When an O_{S} center (site 1 of 2) in arsenic(II) sulfide [P212121] (1-in-16 replacement) is calculated with r²SCAN+D3(BJ), the lattice constant a is 5.525 Å, the lattice constant b is 8.346 Å, the lattice constant c is 9.531 Å, the mean distance from the doped site to its 2 nearest neighbours is 1.821 Å and the change in volume per atom is -0.970 %.

We ran DFT (r2SCAN) on the (001) surface of YPdGa [Pnma] (15.0 Å film) and found that its density of states within about 0.2 eV of the Fermi level is 0.556 states/eV per atom.

We ran DFT (r2SCAN) on the (001) face of BaIrIn2 [Cmcm] (12.1 Å thick film) and found that its density of states within about 0.2 eV of the Fermi level is 0.528 states/eV per atom.

When the (11-20) surface of BaInTeO6 [P312] (5.5 Å film) is calculated with DFT (r2SCAN), the surface energy is 0.94 J/m².